Calculated properties

SrNiRuGe2 (space group I-4m2), +1.6% biaxial strain in the (100) plane, other dimensions held by PBEsol -> average DOS within approximately ±0.2 eV of the Fermi level 0.396 states/eV per atom, E_strained − E_unstrained 5.111 meV per atom, average in-plane normal stress (+ tensile, − compressive) 2.888 GPa
orthorhombic ordered Sn₃Te₀.₅Se₀.₅ (space group Pmm2, orthorhombic) by PBEsol -> average volume per atom 27.6 Å³ per atom
orthorhombic ordered Cd₀.₂Hg₀.₈Se₀.₆S₀.₂Te₀.₂ (space group C222₁, orthorhombic), -1% (010) biaxial strain by HSE06 -> average volume per atom 29.6 Å³ per atom
orthorhombic Fe₂Mn (space group Fmmm, orthorhombic) by r2SCAN -> average DOS within approximately ±0.2 eV of the Fermi level 0.785 states/eV per atom, Fermi velocity averaged over the Fermi surface 3.613 10⁵ m/s, spin polarisation near the Fermi level 48.62 %, maximum spin magnetic moment on a single atom 2.410 μB